DFT results

[PBE] orthorhombic WMoO₆ (Cmcm), ordered Cmcm structure with 100% unlike-atom pairs: formation energy = -2.05 eV/atom